Simulation summary

With ωB97M-V/C-PCM//B3LYP-D4, we obtain for the cleavage of the Si–O bond by aqueous H2F3⁻ in the Si(OSiH3)(OH)2-OH cluster model of SiO2 (3 added explicit waters, c(etchant) = 1 mol/L, along the associative path) (remark: this method missed its lab check; the change with temperature is unreliable) a base-10 logarithm of the per-bond Eyring rate in s⁻¹ at 80 °C and an etchant concentration of 1 mol L⁻¹ of 4.2. Calculations on an ordered monolayer of the carboxylic acid C12H25NO2 (R-COOH → RCOO* + H*, R = 11-aminoundecyl, H* on a surface anion) on clean AlN(10-10) surface (4.32 molecules/nm², 2 per cell) with BEEF-vdW on rev-vdW-DF2 geometries (remark: this kind of calculation missed its lab check; such changes were mostly too negative) yield a vacuum level shift ΔE_vac on coating, excluding band bending of -0.80 eV. With LDA, we obtain for an antiparallel CdCl2/GaSe heterobilayer with AbbA CbA stacking (CdCl2 on top) (stacking written from the bottom layer up, anion sites capitalized, lattice mismatch fully accommodated by strain) (remark: not checked against measurements) a theoretical E_gap of 1.8 eV. With r2SCAN, we obtain for Zn on Ga's site next to a vacancy of As in zinc-blende GaAs (F-43m) (net spin 1 μB at charge -1 and 0 μB at charge -2) (remark: one charge is never the lowest (negative U); one vibration describes it poorly; such values missed their lab check) a Huang–Rhys factor S for relaxation in charge state -1 from the geometry of charge state -2 of 41, an effective vibrational energy ħΩ of the charge -1 state along the -1/-2 configuration coordinate of 8 meV, a Huang–Rhys factor S for relaxation in charge state -2 from the geometry of charge state -1 of 35, an effective vibrational energy ħΩ of the charge -2 state along the -1/-2 configuration coordinate of 13 meV and a FWHM at 0 K of the luminescence from hole capture by a centre of charge -2 of 0.11 eV. Calculations on a Ga atom (bonded to 4 O; 3.27 Å from the defect) at interstitial H (charge +1; as a hydroxyl; nearest metals Ga at 2.3 Å, Ga at 2.6 Å, In at 2.7 Å, Ga at 2.8 Å and In at 3.0 Å) in a-In–Ga–Zn–O with cation ratio In:Ga:Zn = 1:2:1 with r2SCAN (remark: not checked against measurements; a learned potential made the glass; without the cell's charged background, about 0.2 eV higher per unit of positive charge; with the core hole its sign may differ) yield a Ga 1s XPS binding energy shift (initial-state approximation) referenced to the mean of all Ga sites in the defect-free film of 0.02 eV and an initial-state Ga 1s core-level binding energy shift relative to the same atom in the defect-free structure of 0.07 eV. With LAK with a full core hole on r2SCAN geometries, we obtain for an O atom (neighbours Ga at 1.86 Å (which has 5 O), Ga at 1.89 Å (3 O), In at 2.11 Å (5 O); 2.44 Å from the defect) at an O vacancy (charge 0; the missing O was bonded to 3 Ga; nearest metals Ga at 1.4 Å, Ga at 1.6 Å, Ga at 2.8 Å, Ga at 3.2 Å and Ga at 3.4 Å) in amorphous In-Ga oxide (In:Ga = 1:5) (remark: such values missed their lab check; a learned potential made the glass) a shift in the O K-edge absorption threshold with respect to the same atom without the defect of 0.21 eV and a centre-of-gravity shift of the O K-edge absorption spectrum with respect to the same atom in the defect-free cell of -0.22 eV. Calculations on the band of the antisymmetric deformation of CH3 bonded to N (mixed with the umbrella of CH3 bonded to N; 12 modes per cell) at the reacting site after the step La-O-H* + Hf(NMe2)4 → La-O-Hf(NMe2)3* + HNMe2 (earlier: LaCp3 binds at O-H and loses Cp as CpH, then H2O replaces the grafted group's Cp with OH, releasing CpH (twice)) on α-cristobalite SiO2(101) with 4.9 single silanols per nm² (1.6 nm² cell) with r2SCAN+rVV10 (remark: such values missed their lab check in r2SCAN+rVV10; other bonds also changed, which the equation doesn't show; the product may have lower forms) yield a lowest harmonic frequency in the band of 1448 cm-1, a max. harmonic freq. in the band of 1513 cm-1, a ν̃_harm (E ⊥ surface) of 1477 cm-1 and a harmonic frequency ω as probed by a surface-parallel IR field of 1482 cm-1. With PBEsol ΔSCF on r2SCAN+rVV10 geometries, we obtain for a surface Si atom (bonded to 3 Si, and to Al of the adsorbate; 1.1 Å below the adsorbate-free surface's top heavy atom; one of 2 alike) beside reacted AlMe2Cl (split into CH3AlCl (on Si) and CH3 (on Si)) on bare silicon (111) in the adatom and rest-atom (2×2) reconstruction (adsorbed at a surface density of 0.65 × 10¹⁴ per cm²) (remark: its lab check passed, but had no case like this; the real surface's full reconstruction is left out; other products may be lower) an E_B(Si 2p3/2) (adsorbate-free surface E_vac = 0, calibrated to one experimental line) of 103.98 eV and a Si 2p3/2 relative binding energy (substrate line set to zero) of -0.25 eV. With HSE06, we obtain for substitutional nitrogen on the oxygen site neighboring a vacancy on the oxygen sublattice (NO–VO) in rutile GeO2 (P42/mnm) (charge 0, spin 1/2, about C2v symmetry, nucleus: N with 3 Ge at 1.80 to 1.88 Å, part of the defect, 4.37 Å from the atom with the most spin) (remark: this charge is never the stable one) a nitrogen-14 hyperfine interaction tensor eigenvalue closest to zero of 42.4 MHz, a ¹⁴N A-tensor eigenvalue of intermediate magnitude of 42.8 MHz, a largest-magnitude principal value of the ¹⁴N hyperfine tensor of 53.0 MHz and a core-polarization correction to the ¹⁴N Fermi-contact hyperfine coupling of -2.32 MHz. Calculations on an O atom (bonded to 2 In and 1 Ga; to 3 In and 1 Ga without the defect; 3.05 Å from the defect) at an O vacancy holding one H (charge +1; as H on metal; the missing O was bonded to 1 In and 2 Ga; nearest metals Ga at 1.9 Å, Ga at 2.2 Å, In at 2.8 Å, In at 3.4 Å and In at 3.5 Å) in amorphous In-Ga-Zn oxide (In:Ga:Zn = 3:1:1) with r2SCAN (remark: not checked against measurements; a learned potential made the glass; without the cell's charged background, about 0.2 eV higher per unit of positive charge; with the core hole its sign may differ) yield an O 1s XPS binding energy shift (initial-state approximation) referenced to the mean of all O sites in the defect-free film of -0.10 eV and an initial-state O 1s core-level binding energy shift relative to the same atom in the defect-free structure of 0.17 eV. Calculations on Ga on Si's site near the interface of amorphous SiO2 on amorphous InGaZnO4 (1.3 Å into the amorphous SiO2 from interface 1, at a site bonded to 4 O, Fermi level at the VBM of amorphous InGaZnO4, against α-Ga and Si) with HSE06 (remark: one site in one model; a hybrid's energy for a metal is a doubtful reference; not checked against measurements) yield an E_f (q = +1) of 4.80 eV, an E_f (q = 0) of 5.85 eV and an E_f (q = -1) of 6.50 eV. Calculations on Zn substituting for B in cubic BN (F$\bar{4}$3m) (0 charge state, S = 1/2, near-C3v symmetry) with DD-PBE0 on HSE06 geometries yield a total net spin on boron atoms of -0.01 electrons, a total net spin on nitrogen atoms of 0.91 electrons and a total net spin on zinc atoms of 0.09 electrons. With HSE06, we obtain for V_N near the SiO2/Al0.25Ga0.75N interface on the polar faces of Al0.25Ga0.75N (3.2 Å deep in Al0.25Ga0.75N from interface 2, the N-polar (000-1) face of Al0.25Ga0.75N in contact with SiO2, coordinated by 2 Al and 2 Ga) (remark: one site in one model; includes a wider rearrangement of the stack; not converged with the cell's size; this method missed its lab check) a vertical transition level relative to the valence band maximum of Al0.25Ga0.75N, q = 0 → +1 of 2.63 eV, an ionic relaxation energy in charge state +1 after a vertical transition from charge state 0 of 0.99 eV and a mass-weighted distortion ΔQ (+1/0) of 5.3 amu^½ Å. With HSE06 on r2SCAN geometries, we obtain for an In atom (neighbours O at 2.11, 2.17, 2.20 and 2.26 Å; H at 1.92 Å; nearest metal In at 3.16 Å; 1.92 Å from the defect) at interstitial H (charge -1; as H on metal; nearest metals In at 1.9 Å, In at 2.0 Å, Zn at 2.5 Å, In at 3.0 Å and In at 3.6 Å) in a-In–Ga–Zn–O with cation ratio In:Ga:Zn = 10:1:1 (remark: such values missed their lab check, which had only other elements; a learned potential made the glass; usually not the lowest form at this charge) a ¹¹⁵In quadrupole coupling C_Q (eQV_zz/h) of 216 MHz and an EFG tensor asymmetry of 0.08. With ωB97M-V/SMD//B3LYP-D4 with no outer waters, we obtain for aqueous [Ce(C3H2O4)3(H2O)2]³⁻ (distorted square antiprismatic, doublet, ligand bound by 6 carboxyl O; ligand, in any protonation state: malonate) a highest occupied MO energy of -8.124 eV, a LUMO eigenvalue (state may have diffuse character) of 0.678 eV, an implicit solvation energy of -1402.5 kJ mol⁻¹ and an electric dipole moment μ (centre-of-mass origin) of 8.31 D. Calculations on an O atom (neighbours Ga at 1.81 Å (which has 4 O), Ga at 1.85 Å (4 O), Ga at 1.91 Å (4 O)) in amorphous In-Ga-O with In:Ga = 1:2 (non-defective cell, melt-quench realization 7) with r2SCAN ΔSCF (remark: not checked against measurements; a learned potential made the glass) yield a ΔBE(O 1s) relative to the O mean in the defect-free film of 0.41 eV.